DFT results

We ran DFT-PBEsol on a neutral C-on-N antisite (C_N) in Nb₃CN₂ (P6̄m2, hexagonal) (24-atom cell, chemical potentials of the pure elements) and found that its formation energy E_f is 2.3 eV.